Simulation summary

Compound & Method & Remark & Result \\
\hline
amorphous Al$_{2}$O$_{3}$–La$_{2}$O$_{3}$ (51 mol% Al$_{2}$O$_{3}$, 49 mol% La$_{2}$O$_{3}$) & r²SCAN+rVV10 & a learned potential made the glass & dens. 4.976 g/cm³; Young's modulus 99.898 GPa; mean cation coordination number 5.579; average bond length 2.218 angstrom; formation energy E$_{f}$ -3.496 eV atom⁻¹ \\
amorphous (SnO$_{2}$)$_{0.39}$(ZnO)$_{0.35}$(MgO)$_{0.26}$ & r²SCAN+rVV10 & a learned potential made the glass & dens. 5.641 g/cm³; Young's modulus 122.217 GPa; mean cation coordination number 5.094; average bond length 2.042 angstrom; formation energy E$_{f}$ -1.967 eV atom⁻¹ \\
amorphous Hf$_{0.57}$Al$_{0.43}$O$_{1.34}$N$_{0.29}$ & r²SCAN+rVV10 & a learned potential made the glass & mass density ρ$_{m}$ 7.36 g/cm³ \\
amorphous SiO$_{0.9}$N$_{0.73}$ & r²SCAN+rVV10 & a learned potential made the glass & mass density ρ$_{m}$ 2.64 g/cm³ \\
amorphous Al68Mg23Si9 oxide & r²SCAN+rVV10 & a learned potential made the glass & mass density ρ$_{m}$ 3.07 g/cm³ \\
Zr$_{67}$Nb$_{18}$P$_{15}$ glass (at.%) & r2SCAN & a learned potential made the glass & dens. 6.625 g/cm³; mean coordination number ⟨r⟩ 12.17; average bond length 3.099 angstrom; formation energy E$_{f}$ -0.359 eV atom⁻¹ \\
amorphous Mo76Fe15N9 & r2SCAN & a learned potential made the glass; some cells are partly ordered & mass density ρ$_{m}$ 9.46 g/cm³ \\
amorphous Ge$_{35}$Sb$_{24}$Te$_{29}$S$_{12}$ (at.%) & r²SCAN+rVV10 & a learned potential made the glass & dens. 5.334 g/cm³; Young's modulus 29.299 GPa; mean coordination number ⟨r⟩ 2.997; average bond length 2.662 angstrom; formation energy E$_{f}$ 0.024 eV atom⁻¹ \\
Fe$_{60}$Y$_{19}$Si$_{7}$B$_{14}$ glass (at.%) & r2SCAN & a learned potential made the glass & mass density ρ$_{m}$ 6.12 g/cm³ \\
amorphous As$_{48}$Te$_{52}$ (at.%) & r²SCAN+rVV10 & a learned potential made the glass & mass density ρ$_{m}$ 5.34 g/cm³ \\
amorphous (Al$_{2}$O$_{3}$)$_{0.471}$(Ta$_{2}$O$_{5}$)$_{0.21}$(SrO)$_{0.319}$ & r²SCAN+rVV10 & a learned potential made the glass & dens. 4.932 g/cm³; Young's modulus 102.126 GPa; mean cation coordination number 5.293; average bond length 2.052 angstrom; formation energy E$_{f}$ -3.208 eV atom⁻¹ \\
amorphous Ge$_{12}$Sb$_{22}$Se$_{21.8}$S$_{44.2}$ (at.%) & a learned potential & - & dens. 3.855 g/cm³; number density (ρ$_{N}$) 34.709 atoms/nm³ \\
amorphous Ag$_{21}$Ge$_{9}$As$_{23}$Se$_{47}$ (at.%) & r²SCAN+rVV10 & a learned potential made the glass & mass density ρ$_{m}$ 5.57 g/cm³ \\
amorphous Si31In11Te58 & r²SCAN+rVV10 & a learned potential made the glass & dens. 4.657 g/cm³; Young's modulus 22.583 GPa; mean coordination number ⟨r⟩ 2.884; average bond length 2.600 angstrom; formation energy E$_{f}$ -0.058 eV atom⁻¹ \\
amorphous Ge$_{23}$Si$_{38}$Se$_{39}$ (at.%) & r²SCAN+rVV10 & a learned potential made the glass & dens. 3.775 g/cm³; Young's modulus 42.972 GPa; mean coordination number ⟨r⟩ 3.213; average bond length 2.381 angstrom; formation energy E$_{f}$ -0.105 eV atom⁻¹ \\
Fe$_{77}$Si$_{7}$B$_{16}$ glass (at.%) & r2SCAN & a learned potential made the glass & mass density ρ$_{m}$ 7.14 g/cm³ \\
amorphous (Ta$_{2}$O$_{5}$)$_{0.471}$(MgO)$_{0.529}$ & r²SCAN+rVV10 & a learned potential made the glass & mass density ρ$_{m}$ 6.83 g/cm³ \\
amorphous (SiO$_{2}$)$_{0.424}$(HfO$_{2}$)$_{0.4}$(La$_{2}$O$_{3}$)$_{0.176}$ & r²SCAN+rVV10 & a learned potential made the glass & dens. 5.992 g/cm³; Young's modulus 91.847 GPa; mean cation coordination number 5.700; average bond length 2.130 angstrom; formation energy E$_{f}$ -3.487 eV atom⁻¹ \\
amorphous Hf67Ti33 oxide & r²SCAN+rVV10 & a learned potential made the glass & dens. 7.797 g/cm³; Young's modulus 145.887 GPa; mean cation coordination number 6.235; average bond length 2.060 angstrom; formation energy E$_{f}$ -3.588 eV atom⁻¹ \\
amorphous Sn70Ga18W12 oxide & r²SCAN+rVV10 & a learned potential made the glass & dens. 6.338 g/cm³; Young's modulus 121.940 GPa; mean cation coordination number 5.613; average bond length 2.016 angstrom; formation energy E$_{f}$ -1.833 eV atom⁻¹ \\
amorphous (HfO$_{2}$)$_{0.514}$(La$_{2}$O$_{3}$)$_{0.215}$(Al$_{2}$O$_{3}$)$_{0.174}$(BaO)$_{0.097}$ & r²SCAN+rVV10 & a learned potential made the glass & mass density ρ$_{m}$ 6.77 g/cm³ \\
amorphous (HfO$_{2}$)$_{0.627}$(SiO$_{2}$)$_{0.292}$(Al$_{2}$O$_{3}$)$_{0.081}$ & r²SCAN+rVV10 & a learned potential made the glass & mass density ρ$_{m}$ 6.53 g/cm³ \\
amorphous (SiO$_{2}$)$_{0.806}$(Na$_{2}$O)$_{0.075}$(TiO$_{2}$)$_{0.118}$ & r²SCAN+rVV10 & a learned potential made the glass & dens. 2.403 g/cm³; Young's modulus 60.311 GPa; mean cation coordination number 4.255; average bond length 1.796 angstrom; formation energy E$_{f}$ -2.949 eV atom⁻¹ \\
amorphous Si90Al10 oxynitride with 90% N & r²SCAN+rVV10 & a learned potential made the glass & mass density ρ$_{m}$ 3.01 g/cm³ \\